With HSE06, we obtain for the complex formed by N-site C and N-site C in wurtzite aluminum nitride in #186 (charge -1, spin 1/2, about Cs symmetry, nucleus: Al with 3 N at 1.90 to 1.91 Å and 1 C at 1.91 Å, 3.63 Å from the atom with the most spin, mean of 2 alike) (remark: the isotropic part lacks core polarization) a smallest-magnitude principal value of the ²⁷Al hyperfine tensor of -15.1 MHz, a ²⁷Al principal hyperfine constant Aii (middle in magnitude) of -16.8 MHz and a largest-magnitude principal component of A(²⁷Al) of -17.3 MHz.